First-principles data

We ran rVV10 on Hf2Sn2S5Se3 [Pm, monoclinic] and found that its computed maximum bandgap in the neighbourhood of the Fermi energy is 0.506 eV and its computed HOMO-LUMO gap is 0.506 eV.
When the (010) surface of WCo5Pt6 [Cmmm, orthorhombic] (11.3 Å slab) is calculated with r²SCAN, the E_surf is 2.20 J/m2.
We ran LDA on a neutral magnesium vacancy (site 1 of 3) in Mg3CdZn2Se6 [Cm, monoclinic] (supercell size: 36 atoms) (remark: doubtful: the moment doesn't fit the electron count, so bands are partly filled on this k-mesh) and found that its total magnetic moment per cell is 1.22 Bohr magnetons and its largest on-site spin moment is 0.164 Bohr magnetons.
We ran PBEsol on the (100) surface of Pu2Pd2In [P4/mbm, tetragonal] (11.1 Å slab) (remark: not the ground state) and found that its mean density of states in a window of roughly ±0.2 eV centred on EF is 3.587 states/eV per atom, its spin polarization near EF is 82.64 % and its largest on-site spin moment is 5.134 Bohr magnetons.
When the (001) surface of V2Ni3 [Cmcm, orthorhombic] (6.1 Å slab) is calculated with r²SCAN, the mean density of states in a window of roughly ±0.2 eV centred on EF is 0.969 states/eV per atom, the spin polarization near EF is 23.94 % and the largest on-site spin moment is 1.428 Bohr magnetons.
When a scandium-on-palladium substitution in pyrite-type palladium diselenide (1 of 8 replaced) is calculated with PBEsol, the mean density of states in a window of roughly ±0.4 eV centred on EF is 0.605 states/eV per atom.
When the (110) surface of Hf2ZrCo3 [P4/mmm] (8.8 Å film) is calculated with rVV10 (remark: doubtful), the total magnetic moment per atom is 0.07 Bohr magnetons per atom.
When a selenium-on-iodine substitution (site 3 of 3) in CuInBrI3 [P1, triclinic] (1 of 15 replaced) is calculated with DD-RSH-CAM, the computed HOMO-LUMO gap is 3.901 eV, the total magnetic moment per cell is 1 Bohr magnetons and the largest on-site spin moment is 0.803 Bohr magnetons.
When a platinum-on-silver substitution (site 3 of 4) in Ag9ZnAl2 [P4/mmm, tetragonal] (1 of 18 replaced) is calculated with rev-vdW-DF2, the mean density of states in a window of roughly ±0.4 eV centred on EF is 0.310 states/eV per atom.
We ran PBEsol on the (10-10) surface of MgCd2Zn3S6 [P31m, trigonal] (5.9 Å slab) and found that its computed energy gap is 2.52 eV.
When B2 LaTl is calculated with OFR2, the mean density of states in a window of roughly ±0.2 eV centred on EF is 0.844 states/eV per atom and the average Fermi velocity is 2.991 10⁵ m/s.
When the (100) surface of CaZn2GaAl [Imm2] (12.2 Å film) is calculated with PBEsol, the workfunction is 4.00 eV.
When CoPtCu4 [P-3m1, trigonal] is calculated with r²SCAN, the lattice parameter a is 2.604 Å, the c-axis lattice parameter is 12.57 Å, the D_calc is 11.44 g/cm^3, the avg. NN distance rNN is 2.534 Å and the smallest interatomic separation is 2.516 Å.
When BaBi3 [Pm-3m, cubic] is calculated with r²SCAN, the lattice parameter a is 5.140 Å.
When Nb4Fe2NiPtSn4 [I-4, tetragonal] is calculated with PBEsol, the V/N is 17.9 A^3/atom.
When a neutral iron vacancy (site 1 of 3) in Mn2Fe3Ga3 [Pmmm, orthorhombic] (supercell size: 32 atoms) is calculated with r²SCAN, the mean density of states in a window of roughly ±0.4 eV centred on EF is 0.556 states/eV per atom, the spin polarization near EF is -30.33 %, the total magnetic moment per cell is 51.7 Bohr magnetons and the largest on-site spin moment is 3.271 Bohr magnetons.
When a (0001)-oriented film of CoNi2 (t_film ≈ 12 Å, surface ∥ parent {111}_cubic) is calculated with LDA, the mean density of states in a window of roughly ±0.2 eV centred on EF is 1.308 states/eV per atom, the spin polarization near EF is -75.20 % and the largest on-site spin moment is 1.750 Bohr magnetons.
When the (101) surface of Hf2PdH2 [I4/mmm, tetragonal] (9.2 Å slab) is calculated with PBEsol, the E_surf is 2.09 J/m2.
We ran r2SCAN+D3(BJ) on Sr4Ga3Ge [Pmm2, orthorhombic] and found that its mean density of states in a window of roughly ±0.4 eV centred on EF is 0.604 states/eV per atom.
We ran LDA on the (100) surface of Au3Al2 [Pnma] (11.9 Å film) (remark: doubtful: it includes the strain energy of another functional's geometry) and found that its E_surf is 1.52 J/m2.
We ran HSE06 on the (010) surface of Zn5SSe2Te2 [Cm, monoclinic] (4.1 Å slab) and found that its avg. NN distance rNN is 2.384 Å, its film thickness t from the outermost nuclear positions is 3.111 Å and its smallest interatomic separation is 2.259 Å.
When the (010) surface of Sc3As2S [Immm, orthorhombic] (5.3 Å slab) is calculated with LDA, the workfunction is 3.87 eV.
When the (100) surface of In4SbSe3 [I4/mmm, tetragonal] (5.9 Å slab) is calculated with LDA (remark: doubtful), the workfunction is 4.68 eV.
We ran PBEsol on BaIrPtS2O4 [C2, monoclinic] (remark: doubtful: the cell and its end members may not have kept one structure) and found that its alloy formation enthalpy from the P312 parent compounds BaIrPtO6 and BaIrPtS6 is 41.73 meV per atom.